| Compound | Space group | Case | Functional | Remark | Surface energy [J/m2] | experiment |
|---|---|---|---|---|---|---|
| wurtzite cadmium selenide | - | (10-10) face, 3.8 Å film | PBE+D3(BJ) | doubtful: it includes the strain energy of another functional's geometry | 0.44 | - |
| HZO | Cmmm, orthorhombic | (010) face, 3.5 Å film | MACE-MPA-0 (machine-learned potential) | - | 1.59 | - |
| CdSnS2 | P4/mmm | (110) surface, 8.4 Å film | DFT (PBEsol) | - | 0.32 | - |
| rock-salt TaC | Fm-3m | (001) surface, 4.5 Å film | DFT (PBE) | - | 1.70 | TaC (phase not stated): mean surface energy 1.29 J/m² (1373 K) |
| HfTi2N3 | P-3m1, trigonal | (10-10) face, 5.3 Å film | DFT (PBEsol) | - | 3.01 | - |
| Mn3Sn | P63/mmc | (0001) surface, 4.3 Å film | r2SCAN meta-GGA | doubtful: it includes the strain energy of another functional's geometry | 0.78 | - |
| fluorite SrF2 | Fm-3m | (110) surface, 6.0 Å film | DFT-LDA | - | 0.74 | SrF2 (fluorite, Fm-3m): surface energy 0.42 J/m² (controlled cleavage) |
| Ti2N2O | Cmc21, orthorhombic | (010) face, 6.0 Å film | WC | doubtful: it includes the strain energy of another functional's geometry | 1.46 | - |
| TiTaRu2 | P4/mmm, tetragonal | (110) face, 4.3 Å film | PET-MAD-S 1.6 (machine-learned potential) | - | 2.39 | - |
| CsRbO2 | Imm2, orthorhombic | (100) face, 6.3 Å film | PBE+D3 | doubtful: it includes the strain energy of another functional's geometry | 0.53 | - |
| CuPt-ordered Ga2AsSb | R3m, rhombohedral | (11-20) face, 8.5 Å film | PET-MAD-S 1.6 (machine-learned potential) | - | 0.56 | - |
| chalcopyrite copper indium telluride | - | (110) face, 4.5 Å film | r2SCAN meta-GGA | doubtful: it includes the strain energy of another functional's geometry | 0.31 | - |
| Pd | Fm-3m | (110) surface, 5.6 Å film | DFT (PBE) | - | 1.70 | Pd (fcc, Fm-3m): mean surface energy 2.1 J/m² |
| FePt | R-3m | (11-20) surface, 8.1 Å film | DFT (PBEsol) | - | 2.30 | - |
| tetragonal magnesium fluoride | - | (001) face, 4.6 Å film | DFT (PBEsol) | - | 1.12 | - |
| rock-salt titanium mononitride | - | (110) face, 7.4 Å film | DFT-LDA | doubtful: it includes the strain energy of another functional's geometry | 3.29 | - |